Calculated properties

An ordered monolayer of the carboxylic acid C19H38O2 (R-COOH → RCOO* + ½ H2, R = octadecyl) on bare W(110) (3.54 molecules per nm², 1 per cell) was studied in rev-vdW-DF2 (remark: this kind of calculation missed its lab check; such tilts were far too large; a carboxylate has bent over, and binds through its carbon too), where its tilt of the tails from the surface normal equals 53 degrees.